{"compound": "monoclinic ZrO2, space group P21/c, with In on 6.25% and Ta on 6.25% of cation sites", "system": "stress-free, one quasi-random Zr28In2Ta2O64 cell", "method": "DFT (LDA)", "remark": "not checked against measurements", "calculated energy band gap (counting any defect levels) [eV]": 3.48}
{"compound": "clean Ru(0001) surface", "system": "Cl atom (in C3H7Cl2Si; bonded to Si, and to Ru of the surface; one of 2 alike) of reacted Si(nPr)Cl3 (split into C3H7Cl2Si (on Ru) and Cl (on Ru)), coverage 0.99 per nm²", "method": "r²SCAN+rVV10", "remark": "other products may be lower", "d_Cl-Si [angstrom]": 2.21, "Cl–Ru(surf) bond length [angstrom]": 2.53, "height h above the top non-H atom of the adsorbate-free slab [angstrom]": 2.5}